First-principles data

[r2SCAN] malayaite (CaSnSiO5), (11-2) surface plane, top layer O, then O and O, from the bulk band edges: electron affinity = 4.34 eV